Computed values

Task: estimate the PBE0-D3(BJ)//ωB97X-D3(BJ) result for the gas-phase protolysis Pt(CH3)(NH2)(cod) + NH3 → Pt(NH2)2(cod) + CH4 (cod: 1,5-cyclooctadiene) (remark: the same calculation in ωB97M-V missed its lab check on activation energies).
Answer: activation enthalpy ΔH‡ at 298 K for the singlet pathway from isolated reactants 175.8 kJ mol⁻¹